DFT results

According to BLYP, HfNb2CN2 (P3m1, No. 156) (+1.5% biaxial strain in the (0001) plane) has a computed bandgap of 0.00 eV.

According to HSE06 hybrid DFT, tetragonal BaTiO3 (P4mm) (+1.5% biaxial strain in the (001) plane) has a computed bandgap of 3.26 eV. Experiment gives unstrained BaTiO3 (P4mm) a band gap of 3.25 eV.

According to DFT-LDA, PbGePAs (R3m, No. 160) has a computed bandgap of 0.18 eV.

According to DFT (PBEsol), BaAl2TiO6 (I-42m, No. 121) has a computed bandgap of 1.45 eV.

According to HSE06@PBE, a two-dimensional crystal of Hf2ZrS4Se2 (+0.8% uniaxial strain along a shortest lattice vector) has a computed bandgap of 1.92 eV.

According to r2SCAN+rVV10, ordered InSe0.5S0.5 (P3m1, No. 156) (at 4.5 GPa) has a computed bandgap of 1.12 eV.

At the r2SCAN+D3(BJ) level, InAl2AsSb2 (Cm) shows a computed bandgap of 0.99 eV.

At the DFT (PBE) level, HfZrO4 (P21/m) (+2.4% biaxial strain in the (010) plane) shows a computed bandgap of 4.24 eV.

At the PBE0 level, AlBN2 (Pmm2, No. 25) (at 4.5 GPa) shows a computed bandgap of 4.47 eV.

According to DFT (PBE), Pb2GaSbO6 (P4/mmm, No. 123) (+2.25% uniaxial strain along [110], other dimensions held) has a computed bandgap of 0.52 eV.

At the revPBE level, ordered PbHf0.5Zr0.5O3 (P4/mmm, No. 123) shows a computed bandgap of 2.48 eV.

At the DFT (PBEsol) level, CSi3 (P3m1) (-1% biaxial strain in the (0001) plane) shows a computed bandgap of 0.00 eV.